Computed values

compound; theory; remark; result
the reaction Ru(Cp)* → Ru(cyclo[CCHCHCHCH])* + H* on Ru(0001); harmonic transition-state theory on optB88-vdW//rev-vdW-DF2; the same calculation in rev-vdW-DF2 missed its lab check on barriers; "log10 of the forward rate coefficient in s⁻¹ at 200 °C 1.9; log10 of the forward rate coefficient in s⁻¹ at 300 °C 3.7; log10 of the forward rate coefficient in s⁻¹ at 400 °C 4.9; log10(k_rev/s⁻¹) at 300 °C, per site at unit coverages 3.8"
reaction Mo(C2H5)F4* + H* → MoF4* + C2H6* on the Mo(110) surface; harmonic transition-state theory on optB88-vdW//rev-vdW-DF2; the same calculation in rev-vdW-DF2 missed its lab check on barriers; "log10 of the forward rate constant in s⁻¹ at 200 °C, per site at unit coverages 1.5; log10 of the forward rate constant in s⁻¹ at 300 °C, per site at unit coverages 3.5; log10 of the forward rate constant in s⁻¹ at 400 °C, per site at unit coverages 5.0; log10(k_rev/s⁻¹) at 300 °C, per site at unit coverages 1.3"
reaction IrCp(CO)2* → IrCp(CO)* + CO* on Ir(111); harmonic transition-state theory on optB88-vdW//rev-vdW-DF2; the same calculation in rev-vdW-DF2 missed its lab check on barriers; "log10 of the forward rate coefficient in s⁻¹ at 200 °C 10.1; log10 of the forward rate coefficient in s⁻¹ at 300 °C 10.7; log10 of the forward rate coefficient in s⁻¹ at 400 °C 11.1; log10(k_rev/s⁻¹) at 300 °C, per site at unit coverages 6.0; base-10 logarithm of the reactive sticking coefficient at 300 °C 0.0"
dissociation of adsorbed NH2N into adsorbed NHN and H on Rh(111); harmonic transition-state theory on optB88-vdW//rev-vdW-DF2; the same calculation in rev-vdW-DF2 missed its lab check on barriers; "log10 of the forward rate coefficient in s⁻¹ at 200 °C 1.3; log10 of the forward rate coefficient in s⁻¹ at 300 °C 3.3; log10 of the forward rate coefficient in s⁻¹ at 400 °C 4.8; log10(k_rev/s⁻¹) at 300 °C, per site at unit coverages 3.6"